Formula	System	Method	Remark	Result
Si(001) surface with a 2×1 surface unit cell and H termination	reaction SiHCl3(g) + H* → SiHCl2* + HCl(g) (exchange with a surface group; the two bonds swap partners) at a surface Si atom, 2.36 nm² cell	HSE06-D3(BJ)//r2SCAN+rVV10	not checked against measurements	activation energy with respect to the adsorbed reactant 1.91 eV; apparent activation energy (TS relative to the separated reactants) 1.46 eV; E$_b$,rev referenced to the adsorbed products 1.31 eV; overall reaction barrier, maximum energy rise from any state to a subsequent state, including product desorption 1.91 eV
clean Si(001)-2×1	reaction PH3(g) → PH2* + H* (dissociative adsorption) at neighbouring atoms of two dimers in one row (bare Ge and bare Ge), 2.36 nm² cell	HSE06-D3(BJ)//r2SCAN+rVV10	r2SCAN+rVV10 missed its lab check on barriers; a higher saddle may lie on the way; the adsorbed state is at another site; the path was followed in a higher electronic state	activation energy with respect to the adsorbed reactant 1.19 eV
F-terminated α-quartz SiO$_2$(0001) (9.7 F/nm²)	etch step (*O)2SiF2 + HF(g) + HF(g) → (*O)SiF3 + *OH + HF(g) (HF breaking the Si-O back bond, with a second HF as the proton's relay), 1.44 nm² cell	HSE06-D3(BJ)//r2SCAN+rVV10 with a ωB97M-V cluster correction	r2SCAN+rVV10 missed its lab check on barriers	reaction barrier measured from the adsorbed initial state 1.14 eV; E(TS) − E(separated reactants) 0.62 eV; reverse activation barrier with respect to the adsorbed final state 0.88 eV
β-Si3N4(0001) with 6.0 NH2 and 6.0 NH per nm²	etch step (*N)2(*NH)Ti(NH2) + HF(g) + H2O(g) → (*N)2(*NH)TiF + H2O(g) + NH3(g) (HF replacing NH2, with H2O as the proton's relay; Ti in place of the reacting Si atom), 1.50 nm² cell	HSE06-D3(BJ)//r2SCAN+rVV10 with a ωB97M-V cluster correction	r2SCAN+rVV10 missed its lab check on barriers	reaction barrier measured from the adsorbed initial state 0.19 eV; E(TS) − E(separated reactants) -0.98 eV; reverse activation barrier measured from an intermediate state 1.04 eV; effective barrier (largest energy rise from an earlier to a later state along the pathway, including desorption) 0.75 eV
bare monoclinic HfO2(-111)	reaction SiMe3Cl → SiMe3* + Cl* (dissociative adsorption), 1.31 nm² cell	r2SCAN+rVV10	this method missed its lab check on barriers; a lower path may exist	activation energy with respect to the adsorbed reactant 0.44 eV; apparent activation energy (TS relative to the separated reactants) -0.40 eV; reverse barrier 1.81 eV; overall activation energy, largest rise from any state to a later one 0.44 eV
bare (111) face of platinum	reaction butanal → C4H7O* + H* (by C-H scission), 1.07 nm² cell	r2SCAN+rVV10	this method missed its lab check on barriers; its electronic state is in doubt	energy barrier with respect to the adsorbed state 0.12 eV; apparent barrier (transition state vs. separated reactants) -0.83 eV
bare (0001) face of ruthenium	reaction HexSH → C6H13S* + H* (by S-H scission; HexSH = hexanethiol), 1.01 nm² cell	rev-vdW-DF2//r2SCAN+rVV10	r2SCAN+rVV10 missed its lab check on barriers; a lower path may exist	energy barrier with respect to the adsorbed state 0.17 eV; apparent barrier (transition state vs. separated reactants) -1.81 eV